formula & symmetry & system & theory & theoretical band gap Eg [eV] \\
\hline
In6N5As & P31m & - & HSE03 & 0.19 \\
Nb3TiS4Se4 & P3m1 & under 4.5 GPa & HSE06+D3(BJ) & 0.00 \\
BiHgBaNa & F-43m & (111) biaxial strain, ε = +0.5% & hybrid DFT (HSE06) & 1.07 \\
ScZn2LiO4 & I-42m & cell parameters taken from LiZn2GaO4 & DFT-PBEsol & 2.73 \\
LiBGeO4 & I-4 & +1% biaxial strain in the (110) plane & GW (G0W0@PBE) & 7.44 \\
Li2SrS2 & I41/amd & - & hybrid DFT (HSE06) & 4.02 \\
TiSn3S2Se4Te2 & P3m1 & on the lattice of TiMo3S2Se4Te2 & r²SCAN+D3(BJ) & 0.00 \\
C7H5IO2 & P21 & - & r²SCAN+D3(BJ) & 2.41 \\
NbNi2Si2 & I4/mmm & - & DFT (r2SCAN) & 0.00 \\
NiCo3Mn4 & Amm2 & cell parameters taken from Ti4Co3Ni & HSE12s & 0.00 \\
C4Cl3CoO4Pb & R3 & - & DD-RSH-CAM & 5.79 \\
Cd4S3Se & Pmn21 & - & MS1 & 1.46 \\
GaAl3P4S12Se4 & P1 & (001) biaxial strain, ε = -0.5% & DFT (r2SCAN) & 2.37 \\
Al5As4Bi & I-4 & - & HLE16 & 1.56 \\
ZrSrBaS4 & P21/m & cell parameters taken from BaSrTiS4 & hybrid DFT (HSE06) & 3.23 \\
Co6AlGa & P4/mmm & +0.75% biaxial strain in the (110) plane & DFT (r2SCAN) & 0.00 \\